Simulation summary

Crystal; Space group; Case; Theory; Electron affinity [eV]
CuNbO3; C2/m; (001) slab, top layer a half-occupied layer of Cu, then O, from the bulk band edges; DFT (r2SCAN); 4.57
LiBa2Cu3O6; Fmmm; (001) slab, top layer a half-occupied layer of Ba, then 2 O, from the bulk band edges; DFT (r2SCAN); 1.79
SnC2O4; C2/c; (11-1) slab, top layer SnO, then O, from the bulk band edges; hybrid DFT (HSE06); 2.78
K2ZrSi3O9·H2O; P212121; (001) slab, top layer H, then H, O, a half-occupied layer of O, Si, a half-occupied layer of O, KO and KO, from the bulk band edges; hybrid DFT (HSE06); 2.34
Co(C4H6N8)(N3)2; P-1; (01-1) slab, top layer HN3, then CHN3, from the bulk band edges; hybrid DFT (HSE06); 2.56
Ca2NI; P63/mmc; (0001) slab, top layer a half-occupied layer of I, then Ca, from the bulk band edges; DFT (r2SCAN); 3.07
AgAlTeSe; Cc; (110) slab, top layer Se, then Al, from the bulk band edges; r2SCAN+rVV10; 4.02
Ba8Hf3Sb4O24; I4/mmm; (112) slab, top layer a half-occupied layer of Sb, then Ba4O12, from the bulk band edges; DFT (r2SCAN); 1.05